rev-vdW-DF2 gives CH3CH2OH* → CH2CH2OH* + H* on EtCp-precovered Mo(110) (2.3 EtCp/nm²) (surface cell area 1.75 nm²) a C-H bond length in the transition state (breaking bond) of 1.53 Å, an imaginary frequency of the transition state (magnitude, rigid slab) of 1057 1/cm, a net charge on the adsorbate at the saddle point (Bader partitioning) of -0.42 e and a ZPE correction to E_a,fwd of -0.15 eV.
rev-vdW-DF2 gives the reaction Ru(dmbd)(CO)3* + O* → Ru(CH3C(CH2)C(CH2)CH2)(CO)3* + OH* on Ru(10-15) precovered with 5.9 O per nm² (1.69 nm² cell, dmbd: 2,3-dimethylbutadiene) (remark: the search may have missed a lower arrangement of the layer) a C-H bond length in the transition state (breaking bond) of 1.45 Å, a TS H···O distance (bond formation) of 1.17 Å, an imaginary frequency of the transition state (magnitude, rigid slab) of 1155 1/cm, a net charge on the adsorbate at the saddle point (Bader partitioning) of -1.58 e and a ZPE correction to E_a,fwd of -0.17 eV.
rev-vdW-DF2 gives the reaction Ir(CH2CHCHCH2)(Cp)* → Ir(CH2CHCCH2)(Cp)* + H* on Ir(211) precovered with 7.7 O per nm² (surface cell area 1.82 nm²) (remark: the barrier may be too high, as the path starts above the reactants' lowest state) a C-H bond length in the transition state (breaking bond) of 1.50 Å, an imaginary frequency of the transition state (magnitude, rigid slab) of 767 1/cm, a net charge on the adsorbate at the saddle point (Bader partitioning) of 0.52 e and a ZPE correction to E_a,fwd of -0.14 eV.